First-principles data

When NbNiIn (I4mm) is calculated with r2SCAN meta-GGA, the unscreened Drude plasma frequency ħω_p is 4.22 eV, the lowest principal unscreened plasma frequency is 4.16 eV, the lowest plasmon energy is 14.60 eV, the opaque-surface solar absorptance α_sol is 46 %, the T_lum (film thickness 10 nm) is 17 % and the width of the hyperbolic region is 0.00 eV.

We ran r2SCAN meta-GGA on TiAgZn4 (P6/mmm) and found that its Ti local moment is 0.30 Bohr magnetons.